Calculated properties

* non-crystalline SiO<sub>2</sub> with 4.1 surface OH groups per square nanometer, trimethylindium adsorbed, surface cell area 1.45 nm²: r²SCAN+rVV10 (remark: not checked against measurements; one patch of a glass that a learned potential made; the slab has a lower form) E<sub>ads</sub> of the molecule (negative = bound) -0.85 eV